DFT results

formula  space group  functional  bulk modulus [GPa]
In2Ga2N3As  P3m1  PBEsol  115